* amorphous HfO2 with 6.7 F per nm², reacted Si2Cl6 (split into Cl5FSi2 (with F from the slab, on Hf) and Cl (on Hf)), coverage 0.84 per nm²: r2SCAN on r2SCAN+rVV10 geometries (remark: one small patch, and a learned potential made the glass; the surface is metastable, as it has a lower form; other products may be lower) adsorbate-induced vacuum level shift relative to the adsorbate-free surface -0.44 eV
* pristine α-Al2O3(0001), N atom (bonded to 2 C and Ta, and to Al of the surface; one of 2 alike) of intact adsorbed Ta(NtBu)(NEt2)3, surface coverage 0.73 nm⁻²: HSE06 ΔSCF on r2SCAN+rVV10 geometries (remark: not checked against measurements; partly dissociated, with a bond stretched by over 18%) N 1s core-electron binding-energy shift compared with N bonded to 2 C and Ta in isolated gas-phase Ta(NtBu)(NEt2)3 0.32 eV